Computed values

Al2O3 on 4H-SiC(0001), model's 2 C atoms bonded to three Si and one H in the 4H-SiC in a stack by PBEsol on HSE06 geometries (remark: atoms' shifts narrowly missed their lab check; one small model of the interface) -> mean initial-state C 1s binding-energy shift (relative to the mean line inside the 4H-SiC) -0.10 eV, lowest initial-state C 1s binding-energy shift (relative to the mean line inside the 4H-SiC) -0.19 eV, highest initial-state C 1s binding-energy shift (relative to the mean line inside the 4H-SiC) -0.01 eV
nitrided SiO2 on 4H-SiC(11-20), model's 66 C atoms bonded to four Si in the 4H-SiC in a stack by PBEsol on HSE06 geometries (remark: atoms' shifts narrowly missed their lab check; one small model of the interface) -> mean initial-state C 1s binding-energy shift (relative to the mean line inside the 4H-SiC) 0.03 eV, lowest initial-state C 1s binding-energy shift (relative to the mean line inside the 4H-SiC) -0.27 eV, highest initial-state C 1s binding-energy shift (relative to the mean line inside the 4H-SiC) 0.62 eV